crystal & space group & system & theory & Bader charge of the Sb atom (defect charge +1) [e] & Bader charge of the Sb atom (defect charge -1) [e] \\
\hline
ordered GeSe$_{0.25}$S$_{0.75}$ & P$\bar{1}$ & Sb$_{S}$, ordered alloy, Wyckoff position 2i, coordinated by 3 Ge at an average distance of 2.44 Å & r2SCAN+rVV10 & 0.13 & -0.23 \\